Simulation summary

| formula | symmetry | system | method | EA [eV] |
|---|---|---|---|---|
| HfSSe | C2/m | sheet, 1 layer | PBE+D3(BJ) | 5.14 |